First-principles data

| Compound | Space group | Case | Method | Remark | Result |
|---|---|---|---|---|---|
| α-alumina | R-3c | Al-site Pb, charge 0, spin 1/2, about C3 symmetry, nucleus: O with 3 Al at 1.81 to 1.94 Å and 1 Pb at 2.10 Å, 2.1 Å from the atom with the most spin, mean of 3 alike | HSE | - | principal ¹⁷O hyperfine value (smallest in size) -64.7 MHz; principal ¹⁷O hyperfine value (middle in size) -64.8 MHz; principal ¹⁷O hyperfine value (largest in size) -148 MHz; core-polarization part of the isotropic ¹⁷O hyperfine coupling 22.2 MHz |
| amorphous phase of In-Ga-Zn-O with 2:1:3 cation stoichiometry | - | metal atom (of those within 4 Å) whose 1s level changes most at interstitial H (charge +1) | LAK ΔSCF on r²SCAN geometries | not checked against measurements; a learned potential made the glass; without the cell's charged background, about 0.2 eV higher per unit of positive charge; most sites include a lasting rearrangement of the glass | core-level Zn 2p binding-energy shift (relative to its element's mean in the defect-free film, mean over 13 sites where that is Zn) 0.18 eV; core-level Zn 2p binding-energy shift (relative to its element's mean in the defect-free film, lowest of 13 sites where that is Zn) -0.04 eV; core-level Zn 2p binding-energy shift (relative to its element's mean in the defect-free film, highest of 13 sites where that is Zn) 0.61 eV; core-level Zn 2p binding-energy shift (relative to its element's mean in the defect-free film, mean over the 9 sites where it's bonded to 4 O) 0.21 eV; core-level Zn 2p binding-energy shift (relative to its element's mean in the defect-free film, mean over the 4 sites where it's bonded to 5 O) 0.11 eV |
| amorphous InGaO_x (In/Ga = 1/2) | - | O atom (neighbours Ga at 1.89 Å (which has 5 O), Ga at 2.07 Å (5 O), In at 2.09 Å (5 O), In at 2.22 Å (6 O); 3.97 Å from the defect) at an O vacancy (charge +2; the missing O was bonded to 2 In and 1 Ga; nearest metals Ga at 2.1 Å, In at 2.4 Å, In at 2.7 Å, Ga at 3.0 Å and Ga at 3.4 Å), 1 eV broadening, energies calibrated against the measured ZnO peak | r²SCAN with a full core hole | not checked against measurements; a learned potential made the glass | peak cross-section of the O K-edge absorption (1st of 3 peaks) 1.16 Mb; peak cross-section of the O K-edge absorption (2nd of 3 peaks) 0.78 Mb; peak cross-section of the O K-edge absorption (3rd of 3 peaks) 0.42 Mb |
| O-substituted 4H-SiC (P63mc, 2.78% of C atoms replaced, dopant density 1.3×10²¹ cm⁻³) | - | neutral dopants periodically arranged on quasi-cubic sites (4 Si neighbors, C_s symmetry), undoped lattice constants from r2SCAN, SOC omitted | HSE06 on r²SCAN geometries | not checked against measurements; another form is close in energy, and other methods may prefer it | calculated mean energy of the impurity band in the gap (above the valence band edge) 1.27 eV; calculated bottom of the impurity band in the gap (above the valence band edge) 1.03 eV; calculated top of the impurity band in the gap (above the valence band edge) 1.39 eV; filling of the impurity band in the gap 100 %; share on O of the impurity band in the gap 17 %; share on O's neighbors of the impurity band in the gap 39 % |
| Sb on Se's site in free-standing monolayer GaSe | - | - | rev-vdW-DF2 | not checked against measurements | formation energy when neutral (from solid Sb and solid Se) 2.16 eV |
| reaction Rh(Me-amd)(CO)2* → Rh(CO)2* + Me-amd* on Rh(111) precovered with 23.5 B per nm² | - | 1.57 nm² cell, Me-amd: N,N'-dimethylacetamidinate | harmonic transition-state theory on rev-vdW-DF2 | this method missed its lab check on clean surfaces' barriers; the surface itself rearranges; an adsorbed state may be short-lived; the layer has a lower arrangement that the search missed; the search may have missed a lower arrangement of the layer; DFT didn't follow the whole path; may be too fast, as any rise to the separated fragments isn't counted | log10 of the forward rate constant in s⁻¹ (200 °C) 8.0; log10 of the forward rate constant in s⁻¹ (300 °C) 9.0; log10 of the forward rate constant in s⁻¹ (400 °C) 9.8 |
| Ta(CH3)3Cl2* → Ta(CH3)3Cl* + Cl* on the Al-terminated Al3Ta(110) surface with 5.0 C2H5/nm² preadsorbed | - | supercell area of 1.4 nm² | optB88-vdW//rev-vdW-DF2 | the same calculation in rev-vdW-DF2 missed its lab check on clean surfaces' barriers; the barrier may be too high, as the path starts above the reactants' lowest state; the layer rearranges into a higher form than its reference, and a lower one may exist | activation barrier from the adsorbed reactant 1.18 eV; energy of the transition state relative to the gas-phase reactant 0.57 eV |
| TaN (tantalum nitride) | Fm-3m | freestanding 0.44 nm thick membrane with (100) surface orientation, made, 2-atomic-layer-thick film | RPBE on rescaled r²SCAN geometries | this method missed its lab check on elements' work functions | work function 3.20 eV |
| 2D SnGeTe2 (SnS prototype), top Ge+Te, bottom Sn+Te | - | whole-layer polarization reversal at constant lattice, s the path length counting all atoms | r²SCAN+rVV10 | not checked against measurements | energy relative to the start at s = 0.08 Å 10.4 meV per 4-atom cell; energy relative to the start at s = 0.18 Å 36.9 meV per 4-atom cell; energy relative to the start at s = 0.27 Å 64.0 meV per 4-atom cell; energy relative to the start at s = 0.38 Å 85.2 meV per 4-atom cell; energy relative to the start at s = 0.48 Å 90.7 meV per 4-atom cell |
| tetragonal strontium titanate | I4/mcm | Ti-site Ru, overall spin moment 2 μB when the defect charge is +2, 3 μB when it is +1 | HSE | the carrier changes its orbital on the way; depends on the cell's size; may include a distortion of the host itself; such barriers missed their lab check, and real ones can be far lower | classical capture barrier from the configuration-coordinate curves (electron capture at charge +2) 1.26 eV; Marcus capture barrier (electron capture at charge +2) 1.41 eV; Marcus capture barrier (hole capture at charge +1) 0.05 eV |
| AlAs (aluminum arsenide) | F-43m | (100) biaxial tension, equal in-plane strains, zero out-of-plane normal stress | GGA-PBEsol | - | mean in-plane true stress (at 12% biaxial strain) 8.90 GPa; mean in-plane true stress (at 14% biaxial strain) 9.78 GPa; mean in-plane true stress (at 16% biaxial strain) 10.2 GPa; mean in-plane true stress (at 18% biaxial strain) 10.4 GPa; mean in-plane true stress (at 19% biaxial strain) 10.2 GPa; mean in-plane true stress (at 20% biaxial strain) -2.81 GPa |
| gaseous InH2(OMe) | - | name: dihydrido(methoxo)indium | binary-encounter-Bethe (BEB) theory on Hartree-Fock orbitals with an ωB97M-V threshold | this method missed its lab check | peak total electron-impact ionization cross section 9.28 Å² |
| amorphous phase of In-Ga-Zn-O with 1:1:2 cation stoichiometry | - | In atom (bonded to 5 O; to 6 O without the defect; 3.17 Å from the defect) at interstitial H (charge -1; as H on metal; nearest metals Ga at 1.7 Å, Zn at 2.2 Å, In at 2.2 Å, Zn at 2.8 Å and In at 3.1 Å) | r²SCAN | such values missed their lab check, which had only other elements; a learned potential made the glass; usually not the lowest form at this charge | quadrupole coupling C_Q of ¹¹⁵In -311 MHz; field-gradient asymmetry η 0.68 |
| SiMe3(NMe2) adsorbed on GaN(0001), with three F for every four top Ga atoms | - | coverage 0.95 per nm², intact | r²SCAN+rVV10 | the slab has an unscreened polarization field; a bond of the surface opens | net Bader charge on the adsorbate 0.37 e; vacuum level shift on adsorption -1.50 eV |
| LiF (100) | - | ligand transfer F* + Ti(NMe2)4 → NMe2* + TiF(NMe2)3, which hands NMe2 to a top Li atom (originally bonded to 5 F), 1.18 nm² supercell | r²SCAN+rVV10 | - | length of the new N-Li bond in the product 2.27 Å |
| Zn_n cluster (n = 4) on a 4H-SiC(0001) slab with all top Si atoms singly H-terminated | - | lowest-energy geometry found, no chemical reaction with the support | r²SCAN+rVV10 | this method missed its lab check; a larger cell may hold a lower, longer shape | binding energy per atom against isolated adatoms (positive if bound) 0.35 eV; energy to detach one atom as an isolated adatom 0.76 eV; energy per atom relative to the bulk metal 1.25 eV; binding energy per atom against free atoms (positive if bound) 0.44 eV; energy to split into adsorbed clusters of 2 and 2 atoms 1.12 eV |
| one Re atom on free-standing monolayer GaS with one S vacancy in the upper face | - | - | r²SCAN+rVV10 | not checked against measurements; the top is a crossing of two electronic states; the highest hop lies on one face, not in the crossing; leaving the opening costs more | barrier to pass through the sheet from its deepest site 6.05 eV |
| the gas-phase protolysis Ti(N(CH3)2)2Cl2 + HCOOH → Ti(N(CH3)2)2(HCOO)Cl + HCl | - | - | transition-state theory with Eckart tunneling on ωB97M-V//ωB97X-D3(BJ) | this method missed its lab check on rates; a lower saddle may exist | log10 of the reaction probability per collision (100 °C, high-pressure limit) -6.8; log10 of the reaction probability per collision (200 °C, high-pressure limit) -6.6; log10 of the reaction probability per collision (300 °C, high-pressure limit) -6.5; log10 of the reaction probability per collision (400 °C, high-pressure limit) -6.4 |
| monoclinic zirconia | P21/c | Y-Ti pair (Y(Zr)–Ti(Zr)), charge 0, spin 1/2, about C1 symmetry, nucleus: Zr with 7 O at 2.01 to 2.35 Å, 2.19 Å from the atom with the most spin | r²SCAN on HSE06 geometries | a lower, rearranged state exists; the isotropic part is numerically unsure by about 3 MHz; the isotropic part lacks core polarization; in a test radical the isotropic part was over 25% off the all-electron value | isotropic ⁹¹Zr hyperfine coupling a 9.67 MHz |
| amorphous In-Ga oxide (In:Ga = 1:5) | - | O atom (bonded to 3 Ga; 2.92 Å from the defect) at interstitial H (charge -1; as a hydroxyl; nearest metals Ga at 2.4 Å, Ga at 2.6 Å, Ga at 2.7 Å, Ga at 2.7 Å and Ga at 2.8 Å) | r²SCAN | such values missed their lab check; a learned potential made the glass; metals trap two of the electrons, and in HSE06 such forms are almost never as stable as charge +1; the sign means little, as η is near 1 | quadrupole coupling C_Q of ¹⁷O -5.35 MHz; field-gradient asymmetry η 0.91 |
| NbAs (niobium arsenide) | I41md | freestanding 1.73 nm thick membrane with (100) surface orientation, made, 10-atomic-layer-thick film | r²SCAN | magnetic here, unlike the bulk, perhaps spuriously | relaxed interlayer spacing (layers 1 and 2 from the top) 1.667 Å; relaxed interlayer spacing (layers 2 and 3 from the top) 1.770 Å; relaxed interlayer spacing (layers 3 and 4 from the top) 1.724 Å |
| fluorinated monoclinic HfO2(-111), with 18.3 F per nm² | - | C atom (bonded to H, 2 C and Mg; C-C 1.42 Å, C-Mg 2.31 Å; one of 5 alike) of intact adsorbed MgCp2, coverage 0.76 per nm² | HSE06 ΔSCF on r²SCAN+rVV10 geometries | its lab check passed, but had no case like this; the surface is metastable, as it has a lower form; partly dissociated, with a bond stretched by over 18%; a bond of the surface opens | core-level C 1s binding energy (from the vacuum level of the adsorbate-free surface, calibrated to one measured line) 290.73 eV |
| orthorhombic Hf0.5Zr0.5O2(100) on amorphous SiO2 | - | Hf atom (bonded to 6 O at 1.94 to 2.59 Å and 1 Si at 2.96 Å; 2.0 Å from the defect's centre; 1.3 Å into the orthorhombic Hf0.5Zr0.5O2 from the interface) at an O vacancy (charge 0; 0.4 Å into the orthorhombic Hf0.5Zr0.5O2 from the interface) in a stack | r²SCAN ΔSCF on HSE06 geometries | atoms' shifts narrowly missed their lab check; one small model of the interface; the alloy is an ordered stand-in; the frozen core made Hf's shifts 21% too large in test molecules | core-level Hf 4f binding-energy shift (relative to the same atom without the defect) -0.24 eV |
| near-interfacial N_i defect in a SiO2/Si3N4 stack | - | 5.9 Å into a-Si3N4 from interface 1, 3 Si neighbours at q = +1, 3 Si neighbours at q = -1, E_F = E_VBM(a-Si3N4), vs. N2 molecules | HSE | one site in one model; not checked against measurements | formation energy (charge 0) 1.64 eV; formation energy (charge -1) 3.17 eV |